Simulation summary

| Formula | Space group | System | measured | Theory | Remark | Result |
|---|---|---|---|---|---|---|
| Nb3TiC2Sn2 | P3m1, no. 156 | neutral C vacancy (next to 6 Nb), 32-atom supercell, referenced to the pure elements | - | r2SCAN+SOC | doubtful: it includes the strain energy of another functional's geometry | formation energy 2.22 eV |
| Sc3RhGa2 | P4/mmm | - | - | DFT (PBEsol) | - | lowest optical phonon at the zone centre (negative if imaginary) 101.0 cm⁻¹ |
| BaPt | P63/mmc | (11-20) surface, 12.5 Å film | - | PET-OMat-S (machine-learned potential) | - | surface energy 0.53 J/m² |
| TiV2Se6 | - | neutral vanadium vacancy in a sheet, cell size N_atoms = 27 | - | DFT (r2SCAN) | - | height between the outermost atoms 3.128 Å; mean outward shift of the defect site's first shell of neighbours 0.016 Å; largest shift of a host atom 0.191 Å |
| Fe3Ir | - | (100)-oriented film, thickness ≈ 8 Å, indexed as {0001} in the underlying hexagonal cell, Co substituted for the outermost Fe | - | DFT (PBEsol) | doubtful | density of states within about 0.2 eV of the Fermi level 1.452 states/eV per atom; spin polarisation near the Fermi level -7.34 %; largest spin moment on one atom 1.276 μB |
| V6WMo | Amm2, no. 38 | Ta atom occupying a Mo lattice site, 1 out of 4 | - | DFT (PBEsol) | - | density of states within about 0.4 eV of the Fermi level 1.296 states/eV per atom |
| Hf3Si2 | P4/mbm, no. 127 | - | - | r2SCAN+rVV10 | - | density of states within about 0.4 eV of the Fermi level 0.613 states/eV per atom |
| MnSe2O5 | C2/c, no. 15 | - | MnSe2O5 (ZnSe2O5 type, Pbcn): density = 4.2 g/cm³ (single crystal) | hybrid DFT (HSE06) | - | lattice constant a 8.030 Å; lattice constant b 10.96 Å; lattice constant c 5.964 Å; density 4.165 g/cm³; mean distance to the nearest neighbour 1.740 Å; β of the conventional cell 117.1 ° |
| BaSr3Cu2 | C2/m, no. 12 | - | - | hybrid DFT (HSE06) | - | density of states within about 0.4 eV of the Fermi level 0.737 states/eV per atom |
| Ba3NbFe2O9 | P-3m1, no. 164 | - | - | DFT-LDA | - | largest spin moment on one atom 2.925 μB |
| K3Ta2NbO9 | Cmmm, no. 65 | - | - | HLE16 | - | calculated widest gap near the Fermi level 1.897 eV; calculated gap between filled and empty levels 1.897 eV |
| Mo3Ag | Cmmm, no. 65 | - | - | DFT (r2SCAN) | - | formation energy 0.26 eV per atom |